Computed values

Formula  Space group  Case  Method  Remark  VBM depth below vacuum [eV]  measured
monoclinic KHO  P21/c, No. 14  (010) slab, t_film = 3.9 Å  HSEsol  -  5.24  -
orthorhombic Cs2PdS2  Cmc21, No. 36  (100) slab, t_film = 7.4 Å  HSE06  -  2.94  -
orthorhombic cadmium telluride  Pnma, No. 62  (001) slab, t_film = 7.7 Å  LDA  doubtful: the cells may differ in a second way, such as a distortion that only some of them made, so their differences needn't come from the stated change  5.73  CdTe (phase not stated): ionisation energy 5.78 eV (p-type, quoted as hole affinity)
orthorhombic MgPb2SSe2  Imm2, No. 44  (100) slab, t_film = 10.2 Å  r²SCAN  -  4.19  -
MgZnS2  Pnma  (100) surface, 9.4 Å film  mBEEF  -  6.14  -
orthorhombic strontium zinc oxide  Pna21, No. 33  (100) slab, t_film = 9.4 Å  optPBE-vdW  -  3.82  -
monoclinic Ca3HfZr2N6  C2/m, No. 12  (100) slab, t_film = 21.1 Å  PBEsol  -  3.33  -
monoclinic LaBiO3  P21/c, No. 14  (010) slab, t_film = 12.7 Å  HSE06  doubtful: the cells may differ in a second way, such as a distortion that only some of them made, so their differences needn't come from the stated change  5.38  -